DFT results

Within r2SCAN+rVV10, InSbS$_{3}$ [Pnma] is found to have an energy to give off solid S of 0.57 eV per S atom and a mass that the first step gives off as S of 14.5 %. cadmoindite (cadmium indium sulfide) was studied in r²SCAN, where its energy to give off solid S equals 1.26 eV per S atom and its mass that the first step gives off as S equals 6.8 %. Ac$_{3}$Rb$_{2}$AsS$_{4}$ [R$\bar{3}$m] was studied in r2SCAN+rVV10 (remark: the crystal is unstable), where its energy to give off solid S equals 3.73 eV per S atom. Within r2SCAN+rVV10, Sc$_{2}$CuKS$_{4}$ [Cmcm] (remark: the crystal is unstable) is found to have an energy to give off solid S of 0.87 eV per S atom. Within r²SCAN, ZrLi$_{2}$S$_{3}$ [C2/c] (remark: the crystal is unstable) is found to have an energy to give off solid S of 1.85 eV per S atom. Within r2SCAN+rVV10, SnSrS$_{2}$ [P2$_{1}$/c] is found to have an energy to give off solid S of 1.07 eV per S atom and a mass that the first step gives off as S of 11.9 %. AcLuS$_{3}$ [Pnma] was studied in r²SCAN (remark: the crystal is unstable), where its energy to give off solid S equals 3.41 eV per S atom. Within r2SCAN+rVV10, BaLu2S4 [Amm2] (remark: the crystal is unstable) is found to have an energy to give off solid S of 3.11 eV per S atom. Within r²SCAN, HfCuKS$_{3}$ [Cmcm] is found to have an energy to give off solid S of 1.76 eV per S atom and a mass that the first step gives off as S of 4.2 %. orthorhombic perovskite calcium zirconium sulfide was studied in r²SCAN (remark: the crystal is unstable), where its energy to give off solid S equals 0.80 eV per S atom. Within r2SCAN+rVV10, Tl2ZrSnS4 [C2/c] (remark: the crystal is unstable) is found to have an energy to give off solid S of 1.00 eV per S atom. trigonal La2RbAsS2 [P-3m1] was studied in r2SCAN+rVV10 (remark: the crystal is unstable), where its energy to give off solid S equals 3.50 eV per S atom. Within r²SCAN, ZrCuKS$_{3}$ [Cmcm] is found to have an energy to give off solid S of 1.77 eV per S atom and a mass that the first step gives off as S of 7.4 %. Within r2SCAN+rVV10, ScCuS$_{2}$ [P3m1] is found to have an energy to give off solid S of 0.97 eV per S atom and a mass that the first step gives off as S of 9.3 %. Within r2SCAN+rVV10, Ga6Al2S9 [P3m1] (remark: the crystal is unstable) is found to have an energy to give off solid S of 1.52 eV per S atom. Within r2SCAN+rVV10, Ra$_{2}$P$_{2}$PoS$_{5}$ [P$\bar{1}$] (remark: the crystal is unstable) is found to have an energy to give off solid S of 0.15 eV per S atom.